Compound, Space group, System, Functional, Result
Co2Ag2Cu, C2/m, "(001) surface, 5.5 Å film", HSE, magnetic moment 0.86 μB per atom
Mg2Ge2PSb2As, C2, -, HSE, theoretical density 4.186 g/cc; mean nearest-neighbour distance 2.493 Å; lattice parameter along the a axis 12.97 Å; cell parameter along the b axis 6.205 Å; cell parameter along the c axis 6.024 Å; lattice parameter β (conventional cell) 117.2 degrees